Calculated properties

1. Al4 B3 P7 (Imm2): r²SCAN mean electron mass 0.36 electron masses
2. Cl6 Mg2 Pb1 (P-31m), ε_biax = +1.5% in the (0001) plane: HSE06 lattice constant a 6.594 Å, lattice constant c 6.142 Å, density 3.364 g/cm³, mean distance to the nearest neighbour 2.565 Å, shortest distance from Mg to its first shell of neighbours 2.519 Å, longest distance from Mg to its first shell of neighbours 2.519 Å
3. Al1 Cr1 La2 O6 (P4/mmm), in the Ac2CrAlO6 lattice: mTASK net moment 0.30 μB per atom
4. Au3 Cu1 Re1 (C2/c), ε_biax = -2% in the (100) plane: MACE-MPA-0 (machine-learned potential) energy relative to the unstrained cell 11.39 meV/atom, mean in-plane stress, positive in tension -5.941 GPa
5. ilmenite-type cobalt titanate: PBEsol (remark: not the ground state; doubtful: the gap is so narrow that the bands may be crossed or inverted) computed smallest direct gap 0.258 eV
6. alpha-oxygen (C2/m), -1% [010] uniaxial strain: rVV10 (remark: doubtful: two programs disagree under rVV10) volume 17.2 Å³ per atom
7. TiMo3Se2Te6 (P3m1): LDA (remark: doubtful: it includes the strain energy of another functional's geometry) energy of formation -0.46 eV per atom
8. molybdenum diselenide (P42/mnm): r²SCAN density 6.543 g/cm³, mean distance to the nearest neighbour 2.503 Å, lattice constant a 6.161 Å, lattice constant c 3.395 Å, mean distance from the Se site to its 3 nearest neighbours 2.510 Å [lab value: MoSe2 (2H, P63/mmc): density = 6.9 g/cm³]